First-principles data

gold (Au), (311) surface, film 12.5 angstroms in thickness | EAM (force field) | surface energy: 0.96 J/m2; vs experiment: Au (Fm-3m): mean surface energy = 1.41 J/m² (near melting point)